| Crystal | Space group | Method | Average interband ε₂ between 800 and 2500 nm |
|---|---|---|---|
| monoclinic NiAsTe4 | P2/m | r²SCAN+rVV10 | 38 |
| orthorhombic Ca3Rh2Sb3 | Cmcm | r2SCAN meta-GGA | 17 |
| Pd8Cu2In | C2/m | r2SCAN meta-GGA | 49 |
| orthorhombic YRuGa2 | Pnma | r2SCAN meta-GGA | 27 |
| orthorhombic La3Sn5 | Cmcm | r2SCAN meta-GGA | 34 |
| orthorhombic Sr2Cu3Si5 | Ibam | r2SCAN meta-GGA | 34 |
| rhombohedral Y8Sb3PTe4 | R-3m | r²SCAN+rVV10 | 6.0 |
| Sr2Pd3Sb2As | Immm | r2SCAN meta-GGA | 18 |
| YAlSi | Cmcm | r2SCAN meta-GGA | 24 |
| orthorhombic Sr3Si5 | Cmcm | r2SCAN meta-GGA | 16 |
| Ca2Pd8As | Amm2 | r2SCAN meta-GGA | 40 |
| monoclinic Cu2Ag2AuZn2 | C2/m | r2SCAN meta-GGA | 29 |
| Ti2PdCu2 | P4/nmm | r2SCAN meta-GGA | 33 |
| rhombohedral Ti4InC2 | R-3m | r2SCAN meta-GGA | 28 |
| monoclinic SrCu3P2 | C2/m | r2SCAN meta-GGA | 14 |
| Ca2YZn4Ge4 | Immm | r2SCAN meta-GGA | 14 |